{"compound": "AlH3(N(CH3)3) adsorbed on Al/Rh-terminated RhAl(110) precovered with 3.0 PF3 per nm²", "system": "1.01 nm² cell", "method": "rev-vdW-DF2", "maximum Al-H bond length within the adsorbate [Å]": 1.93}